Computed values

Ag₃F₈ (space group C2/m) was studied in r²SCAN, where its mass that the first step gives off as F2 equals 2.2 %. Cs₂AgF₆ (space group I4/mmm) was studied in r²SCAN, where its mass that the first step gives off as F2 equals 3.9 %. AgBaF₅ (space group P-1) was studied in r²SCAN, where its mass that the first step gives off as F2 equals 5.6 %.